{"formula": "elementary step CH2NCCH* + O* → CHCNCH* + OH* on Ru(10-11)", "xc": "RPBE//rev-vdW-DF2", "remark": "not checked against measurements", "ΔEr (each adsorbed species calculated separately) [eV]": 0.76}
{"formula": "InGaZnO4 (amorphous, low density, 5.24 g/cm³)", "case": "O atom (neighbours In at 2.11 Å (which has 4 O), In at 2.14 Å (4 O), In at 2.20 Å (5 O), In at 2.32 Å (6 O); 3.58 Å from the defect) at an O vacancy holding one H (charge 0; as H on metal; the missing O was bonded to 2 In and 1 Zn; nearest metals In at 1.8 Å, In at 1.9 Å, Zn at 2.2 Å, Zn at 2.5 Å and In at 3.5 Å)", "xc": "r2SCAN", "remark": "a learned potential made the glass; this form is never the stable one in HSE06", "l = 0 component of the spin population in the atom's PAW augmentation sphere [electrons]": 0.004, "p-orbital spin population in the atom's PAW sphere [electrons]": 0.040}
{"formula": "O out-diffusion at the Ir(111) surface", "case": "the most weakly bound atom of an adsorbed layer of 5.2 O atoms/nm² (3 per cell), with the others left on the surface, from its most stable site up to 2.15 Å deep to that on the surface", "xc": "rev-vdW-DF2", "remark": "not checked against measurements; rough, as the saddle is mainly a motion of other atoms", "ZPE correction to the activation energy [eV]": -0.05, "prefactor of the rate constant at 300 °C [s⁻¹]": 1e+13}
{"formula": "O adatom on freestanding monolayer 1T-ZrS2", "xc": "HSE06", "remark": "the same atoms are lower as another defect; such values missed their lab check", "(+/0) CTL above the VBM [eV]": 0.22, "(+/0) CTL below the CBM [eV]": 1.84, "defect level ε(+1/0) with respect to the vacuum level [eV]": -6.89, "(0/2-) CTL above the VBM [eV]": 2.08, "(0/2-) CTL below the CBM [eV]": -0.02, "defect level ε(0/-2) with respect to the vacuum level [eV]": -5.03}
{"formula": "breakdown of Mo(CO)2* into Mo(CO)* and CO* on an Mo(321) surface carrying a preadsorbed N layer of 10.8 atoms per nm²", "case": "1.11 nm² cell", "xc": "harmonic transition-state theory on r2SCAN+rVV10//rev-vdW-DF2", "remark": "the same calculation in rev-vdW-DF2 missed its lab check on clean surfaces' barriers; the surface itself rearranges; the layer rearranges into a higher form than its reference, and a lower one may exist; the layer has a lower arrangement that the search missed; the search may have missed a lower arrangement of the layer; only an estimate, as no saddle converged", "200 °C forward rate constant, log10(k/s⁻¹)": 3.9, "300 °C forward rate constant, log10(k/s⁻¹)": 5.4, "400 °C forward rate constant, log10(k/s⁻¹)": 6.4}
{"formula": "amorphous InZnO_x (In/Zn = 1/1)", "case": "hydroxyl's H at interstitial H (charge +1)", "xc": "LAK on r2SCAN geometries", "remark": "such values missed their lab check, which had only other elements; a learned potential made the glass; some sites aren't minima in HSE06; most sites include a lasting rearrangement of the glass", "²H C_Q magnitude (mean of the 3 sites on O bonded to 1 In and 2 Zn) [MHz]": 0.254, "size of the quadrupole coupling C_Q of ²H (mean over the 3 sites where its O is bonded to 3 Zn) [MHz]": 0.188}
{"formula": "reaction Al(acac)(CH3)* → Al(acac)* + CH3* on Cu(111)", "case": "acac: acetylacetonate", "xc": "r2SCAN+rVV10//rev-vdW-DF2", "remark": "this method puts whole depositions too far uphill", "ΔEr (each adsorbed species calculated separately) [eV]": 0.70}
{"formula": "gas-phase reaction Al(CH3)2F → Al(CH2)F + CH4", "xc": "optB88-vdW//PBE0-D3(BJ)", "remark": "the same calculation in ωB97M-V missed its lab check on main-group barriers", "activation enthalpy ΔH‡ at 298 K, one step [kJ mol⁻¹]": 310.9}